{"formula": "(2×2)-O/Ru(0001) (0.25 ML, hcp hollow)", "case": "intact adsorbed SiMe3F, areal coverage of 0.99 per square nanometer", "xc": "r2SCAN on r2SCAN+rVV10 geometries", "work function with the adsorbate [eV]": 4.22}